At the PBE level, a neutral O vacancy (site 1 of 6) in Hf3ZrO8 in Pmm2 (48-atom cell, from the pure elements) (remark: doubtful: it includes the strain energy of another functional's geometry) shows a ΔE<sub>f</sub> of 5.73 eV.